Calculated properties

1. monoclinic (P21/c) ZrO2 with Ga on 3.12% of the cation sites and V on 3.12% of the cation sites, stress-free, one quasi-random Zr30GaVO64 cell: r2SCAN+rVV10 (remark: not checked against measurements) shortest edge of the pseudocubic cell 5.126 Å, middle edge of the pseudocubic cell 5.174 Å, longest edge of the pseudocubic cell 5.333 Å
2. the aqueous oxidation of the Si-H bond of SiH(GeH3)2-H (a cluster model of SiGe) by H2O2 with HF, 3 further explicit waters, etchant at 1 mol/L, its parts already together, multistep oxidation: PBE0-D3(BJ)/SMD//B3LYP-D4 (remark: this method missed its lab check) Gibbs energy barrier at 25 °C (largest rise from the reactants or any minimum reached first) 135.2 kJ/mol, log10 of the Eyring rate per bond in s⁻¹ (25 °C, 1 mol/L of preassociated etchant) -10.9
3. hexagonal La2O3 (space group P-3m1), Ni on La's site, net spin 2 μB at charge -1 and 1 μB at charge -2, in a metastable form at charge -1: DFT-HSE06 (remark: it has rearranged away from the named sites; such barriers missed their lab check, and real ones can be far lower) classical capture barrier from the configuration-coordinate curves (electron capture at charge -1) 0.14 eV, Marcus capture barrier (electron capture at charge -1) 0.13 eV
4. polar orthorhombic (Pca21) Hf0.5Zr0.5O2 with uncompensated vacancies on 3.12% of the O sites, (001) film at -2% biaxial strain, one quasi-random Hf16Zr16O62 cell, lowest unconstrained path found for polarization reversal in 32 formula units: r2SCAN+rVV10 (remark: not checked against measurements; a path that begins at a vacancy wasn't tried) switching barrier 31.5 meV per formula unit
5. the reaction Ni(CH2CHCH2)2* → Ni(CH2CHCH2)(CH2CHCH)* + H* on Si-terminated NiSi2(111) precovered with 5.2 I per nm², 1.15 nm² cell: r2SCAN+rVV10//rev-vdW-DF2 (remark: the same calculation in rev-vdW-DF2 missed its lab check on clean surfaces' barriers) activation barrier from the adsorbed reactant 0.87 eV, energy of the transition state relative to the gas-phase reactant -1.20 eV, energy of the transition state less that on the clean surface, both relative to the gas 0.59 eV
6. RuCl2(CO)3 adsorbed on Al/Ru-terminated RuAl(110): optB88-vdW//rev-vdW-DF2 (remark: the same calculation in rev-vdW-DF2 missed its lab check) adsorption energy (negative if bound) -4.66 eV, formation energy (against Ru(s), CH4(g), H2O(g), HCl(g) and H2(g)) 0.95 eV
7. wurtzite AlN, silicon–vacancy defect pair (Si$_\text{Al}$–v$_\text{Al}$), charge -1, spin 1/2, about C1 symmetry, nucleus: Al with 4 N at 1.87 to 1.90 Å, 1.87 Å from the atom with the most spin, the lower in isotropic coupling's size of 2 such: PBEsol on HSE06 geometries (remark: the isotropic part lacks core polarization) isotropic ²⁷Al hyperfine coupling a -20.5 MHz, axial ²⁷Al hyperfine coupling b (A∥ = a + 2b) 1.05 MHz
8. Hf(HCl)(NH)Cl3 adsorbed on Hf/N-terminated HfN(100): rev-vdW-DF2 (remark: some starts fell apart, so it may be short-lived) net Bader charge on the adsorbate -1.17 e, work function change on adsorption (one adsorbate per 1.03 nm²) 0.26 eV, highest harmonic wavenumber of the adsorbate 3429 cm-1
9. intermediate of the gas-phase ligand exchange Cu(dmap)2 + SiH2Cl2 → CuH(dmap) + SiHCl2OCH(CH2N(CH3)2)(CH3), doublet, with both the old and the new bonds; dmap: 1-dimethylamino-2-propoxide: r2SCAN-D4//ωB97X-D3(BJ) (remark: not checked against measurements) enthalpy at 298 K relative to the separated reactants -49.0 kJ/mol
10. InP (space group F-43m), Si on In's site at the In core of the perfect 60° dislocation, Burgers vector 1/2⟨110⟩, line along ⟨110⟩, glide plane (111), core structure: glide set, with a 5/7 ring and a single period, one defect per 16.7 Å of line: DFT-r2SCAN (remark: this method missed its lab check in Si; includes the potential of a charged line, which depends on the cell) binding energy to the dislocation (positive if they attract, charge +1) 0.62 eV
11. (0001)-oriented α-Al$_{2}$O$_{3}$ with a hydroxylated surface (15.3 bridging OH sites/nm²), band of the Mo-Cl stretch of Cl bonded to Mo (the lower in wavenumber of 2 such; one mode per cell) at the reacting site after the step O-MoCl4* + H2O → O-MoCl3(OH)* + HCl (earlier: MoCl5 binds at O-H and loses Cl as HCl), A$_{cell}$ = 1.4 nm²: DFT-PBEsol (remark: such values missed their lab check in r2SCAN+rVV10; the product may have lower forms; less sure, as it couples to atoms that were held) harmonic wavenumber 310 cm-1
12. reactant complex of the gas-phase reaction Ru(cyclo[CHCHCHCHN])(EtCp) + Si(NH2)4 → Ru(cyclo[CHCHCHCHN])(NH2) + Si(NH2)3(cyclo[C(CH2CH3)CHCHCHCH]), singlet; second reactant: a molecular model of an amino group; surface modeled: silicon nitride: ωB97X-D3(BJ) Ru-C distance (bond that the reaction breaks) 2.15 Å, Ru-C Mayer bond order (bond that the reaction breaks) 2.54, Si-N distance (bond that the reaction breaks) 1.72 Å, Si-N Mayer bond order (bond that the reaction breaks) 1.15, Ru-N distance (bond that the reaction forms) 4.07 Å, Ru-N Mayer bond order (bond that the reaction forms) 0.00
13. H_O-doped Zn$_{2}$SnO$_{4}$ (P$_{4122}$) at 3.12% site fraction, 1.5×10²¹ H/cm³, periodic array of neutral dopants, site beside 3 Zn and 1 Sn, at the undoped r2SCAN lattice, site symmetry 1, no SOC: HSE06 on r2SCAN geometries (remark: this method missed its lab check) rise of the absorption edge (undoped host with as many electrons in rigid bands) 1.384 eV, optical effective mass (undoped host with as many electrons in rigid bands) 0.454 m_e, unscreened plasma energy (undoped host with as many electrons in rigid bands) 2.17 eV
14. amorphous ZrO$_{2}$/amorphous Al$_{2}$O$_{3}$ heterostructure, O atom (bonded to 3 Zr at 2.02 to 2.12 Å; 2.7 Å from the defect's centre; 4.3 Å into the amorphous ZrO2 from the interface) at an O vacancy (charge +1; spin moment 1 μB; 5.6 Å into the amorphous ZrO2 from the interface) in a stack: PBEsol ΔSCF on HSE06 geometries (remark: atoms' shifts narrowly missed their lab check; one small model of the interface; includes a wider rearrangement of the stack) initial-state part of the O 1s shift (relative to the same atom without the defect) 0.21 eV, final-state (screening) part of the O 1s shift (relative to the same atom without the defect) -0.09 eV
15. pre-reactive complex for the oxidative addition reaction RuH$_{2}$(PF$_{3}$)$_{3}$ + HI → RuH$_{3}$I(PF$_{3}$)$_{3}$ in the gas phase, singlet state: PBE0-D3(BJ)//ωB97X-D3(BJ) (remark: not checked against measurements) enthalpy at 298 K relative to the separated reactants -87.9 kJ/mol
16. O$_{2}$/α-cristobalite SiO$_{2}$(101) with 4.9 NH$_{2}$ nm⁻², molecular adsorption, coverage 0.61 nm⁻²: r2SCAN+rVV10 (remark: the surface is metastable, as it has a lower form) deformation energy of the surface 0.00 eV, deformation energy of the adsorbate 0.00 eV, interaction energy of the deformed adsorbate and surface -0.17 eV, nonlocal dispersion term of the adsorption energy -0.10 eV, zero-point energy change on adsorption 0.02 eV, highest harmonic wavenumber of the adsorbate 1614 cm-1
17. In-Ga-Zn oxide (amorphous, 5:1:3 metal atomic ratio), In atom (bonded to 5 O and 1 H; to 6 O without the defect; 1.89 Å from the defect) at interstitial H (charge -1; as H on metal; nearest metals Zn at 1.7 Å, In at 1.9 Å, Zn at 2.5 Å, Ga at 2.9 Å and In at 3.2 Å): HSE06 on r2SCAN geometries (remark: such values missed their lab check, which had only other elements; a learned potential made the glass; usually not the lowest form at this charge) quadrupole coupling C_Q of ¹¹⁵In -214 MHz
18. monoclinic (P21/c) ZrO2 with Y on 6.25% of the cation sites and H on 3.12% of the anion sites, stress-free, one quasi-random Zr30Y2O62H2 cell: r2SCAN+rVV10 (remark: not checked against measurements) Hill bulk modulus 183 GPa, Hill shear modulus 88 GPa
19. diamond cubic Si (space group Fd-3m), Ga on Si's site next to interstitial Cr, charge 0, spin 5/2, about C3v symmetry, nucleus: Cr with 9 Si at 2.50 to 2.76 Å and 1 Ga at 2.51 Å, part of the defect and with the most spin: DD-PBE0 on HSE06 geometries (remark: not checked against measurements) quadrupole coupling eQVzz/h of ⁵³Cr 2.71 MHz
20. monoclinic ZrO2 (space group P21/c), C on O's site next to Sr on Zr's site, charge -1, spin 1/2, on the O site with 3 Zr at a mean 2.09 Å, about C1 symmetry, nucleus: O with 3 Zr at 2.07 to 2.10 Å, 2.76 Å from the atom with the most spin: r2SCAN on HSE06 geometries net spin on the atom (in its Voronoi cell) 0.031 electrons
21. IrO2 (space group P42/mnm), K migration by the vacancy mechanism, on Ir's site, paired with a vacancy of Ir: optB86b-vdW on r2SCAN geometries (remark: not checked against measurements; a structure wasn't relaxed in its final electronic state; the host rearranges differently round the pair and the lone vacancy) solute-vacancy binding energy (positive if they attract) 0.74 eV
22. cubic TiN (space group Fm$\bar{3}$m, No. 225), open-type step running in the [11$\bar{2}$] direction on the (111) facet with titanium termination, (375) vicinal, unreconstructed one-layer step, 7.4 Å wide terraces, PBEsol lowest-energy edge termination at midpoint chemical potentials, least-coordinated Ti having 3 neighbours, Δn(N) = +1 per period vs. bulk and terraces: r2SCAN+rVV10 on rescaled PBEsol geometries (remark: run without spin, though a magnetic state lies lower; such dipoles came out smaller than the few measured ones) step dipole moment per period (positive if it lowers the work function) 0.949 D
23. Sb in place of Si at the coincident-lattice interface between the Si-terminated (111) face of NiSi$_{2}$ and the N-terminated (111) face of TiN, one solute per 0.88 nm² of interface, lattice-matched at 7:12 surface cells with a 10.9° twist, mismatch strain of -2.8% and -2.8% taken up by TiN: RPBE (remark: the same calculation in r2SCAN missed its lab check; an idealized interface, with no sites tried inside the TiN; the fracture surfaces are metastable; the conductor would break within itself first) Rice-Wang change in the work of separation per solute atom (negative if embrittling) (solute on the NiSi2 fracture surface) -1.70 eV
24. InGaZnO$_{4}$ in the amorphous state, O atom (neighbours Ga at 1.82 Å (which has 4 O), Zn at 1.97 Å (4 O), In at 2.12 Å (5 O); 4.28 Å from the defect) at an O vacancy holding one H (charge 0; as H on metal; the missing O was bonded to 1 In, 2 Ga and 1 Zn; nearest metals Ga at 1.8 Å, Zn at 2.1 Å, In at 2.3 Å, Ga at 2.4 Å and In at 3.3 Å): HSE06 on r2SCAN geometries (remark: not checked against measurements; a learned potential made the glass; it may ionize in a larger cell; this form is never the stable one in HSE06) isotropic ¹⁷O hyperfine coupling -63.2 MHz, principal ¹⁷O hyperfine value (smallest in size) -53.1 MHz, principal ¹⁷O hyperfine value (middle in size) -53.4 MHz, principal ¹⁷O hyperfine value (largest in size) -83.0 MHz
25. orthorhombic Al$_{6}$Re (space group Cmcm, No. 63), off-stoichiometric, +0.2 at.% Re: RPBE + dilute-defect thermodynamics (remark: the same calculation in r2SCAN missed its lab check on diffusion in compounds; a lower path may exist) effective activation energy at 300 °C of diffusion by the Re interstitial, formation plus migration (along a) 2.31 eV
26. gaseous Hf(tBu)(OMe)3, name: (tert-butyl)trimethoxohafnium: G0W0@ωB97X-D3(BJ)//ωB97X-D3(BJ) (remark: not checked against measurements) binding energy of occupied level 1 (counted from the highest, with levels of like energy grouped) 8.0 eV, binding energy of occupied level 2 (counted from the highest, with levels of like energy grouped) 10.2 eV, binding energy of occupied level 3 (counted from the highest, with levels of like energy grouped) 10.6 eV, binding energy of occupied level 4 (counted from the highest, with levels of like energy grouped) 11.0 eV, binding energy of occupied level 5 (counted from the highest, with levels of like energy grouped) 11.3 eV, binding energy of occupied level 6 (counted from the highest, with levels of like energy grouped) 12.7 eV
27. C_O + H near the interface of amorphous HfO$_{2}$ on amorphous InGaZn$_{4}$O$_{7}$, 0.2 angstroms inside the HfO$_{2}$ (amorphous) from interface 1: DFT-r2SCAN (remark: one site in one model; includes a wider rearrangement of the stack; an unsure charge correction; its depth differs with its charge; the passivant doesn't stay bonded at the defect; not checked against measurements) binding energy (positive if bound) relative to interstitial H 5.8 Å into the amorphous InGaZn4O7 (Fermi level at the VBM of amorphous InGaZn4O7) -0.11 eV, binding energy (positive if bound) relative to interstitial H 5.8 Å into the amorphous InGaZn4O7 (Fermi level at mid-gap of amorphous InGaZn4O7) -0.11 eV, binding energy (positive if bound) relative to interstitial H 5.8 Å into the amorphous InGaZn4O7 (Fermi level at the CBM of amorphous InGaZn4O7) 0.09 eV
28. amorphous Ta3N5, reaction Ta-N + HCl → Ta-Cl + H-N of one molecule with one Ta-N bond, at one 1.97 Å bond picked for a low transition state, with the attacked Ta bonded to 5 N, and the leaving N to 3 Ta at angles of 100° and 135° to the bond: r2SCAN+rVV10 (remark: this method missed its lab check on reaction energies; a learned potential made the glass; other bonds change too; the search is unsure in glasses with a metal; the molecule falls apart with no barrier; the attacked bond doesn't fully break) reaction energy (from the free gas and the empty glass, negative if favourable) -0.04 eV
29. RhAl (space group Pm-3m), V on Rh's site, rich limits set by the pure elements or spontaneous vacancies, ignoring other compounds: optB86b-vdW on r2SCAN geometries (remark: not checked against measurements) solution energy (Rh-rich, V from bulk V) 2.04 eV, solution energy (Al-rich, V from bulk V) 0.30 eV
30. cubic ordered Ga$_{0.875}$Al$_{0.125}$As (space group F$\bar{4}$3m, No. 216), tungsten substitutional on gallium (W$_\text{Ga}$), ordered compound, not a random alloy, Wyckoff site 4a, 4 × As at d$_{avg}$ = 2.46 Å: DFT-HSE06 distance from the W atom to its nearest neighbour, As (charge 0) 2.47 Å, displacement of the W atom from the lattice site (charge 0) 0.09 Å, distance from the W atom to its nearest neighbour, As (charge -1) 2.42 Å, displacement of the W atom from the lattice site (charge -1) 0.04 Å
31. amorphous SiOₓ with x = 1.5 (modelled as Si44O66), one NH3 molecule, at one cell's bottleneck, in a ring of 7 Si and 5 O atoms, centred 1.57 Å from the nearest atom of the undisturbed glass, closest contact H to O 1.80 Å: transition-state theory on r2SCAN+rVV10 (remark: not checked against measurements; the glass is a bond-switching model; may hold only below about 10^3 Pa; for the intact gas, which may also react with the glass; a lower path may be missing; uncertain by an order of magnitude or more; a real film may be far more permeable) log10 of the permeability in mol/(m s Pa) (that cell's, dilute gas, 25 °C) -32.8
32. gas-phase ion-pair formation e⁻ + PMe2(NiPr2) → PMe2⁻ + NiPr2⁺ (rearranged) + e⁻: B2GP-PLYP-D3(BJ)//ωB97X-D3(BJ) (remark: not checked against measurements) thermochemical threshold energy at 0 K 6.96 eV